Computed values

crystal; system; theory; remark; Mo 3d5/2 BE (vs. EF, one-point calibration to experiment) [eV]; Mo 3d5/2 CLS relative to the substrate component [eV]
bare Mo(110); "surface Mo atom (bonded to H and 10 Mo, and to 2 B of the adsorbate; level with the adsorbate-free surface's top heavy atom) beside reacted B2H6 (split into B2H5 (on Mo) and H (on Mo)), coverage 0.89 per nm²"; PBEsol ΔSCF on r²SCAN+rVV10 geometries; "its lab check passed, but had no case like this; other products may be lower"; 227.66; -0.24